DFT results

compound  symmetry  case  expt.  theory  result
VMoN2  P-3m1, #164  neutral antisite vanadium on the Mo sublattice, supercell size: 36 atoms  -  GGA-PBE  density of electronic states g(E) within roughly 0.4 eV on either side of the Fermi level 0.465 states/eV per atom
tetragonal BiOBr  -  two-dimensional (2D) nanosheet, number of layers: 2  bulk BiOBr (P4/nmm): smallest direct gap = 3.0 eV (293 K, optical absorption)  LDA (VWN)  calculated E_g^dir 2.480 eV